Within HSE06, a neutral Tl-on-Cs antisite in CsMgTlF4 [I4mm] (35-atom cell) is found to have a calculated widest gap in the density of states around EF of 5.422 eV and a calculated energy gap between occupied and unoccupied states of 5.422 eV.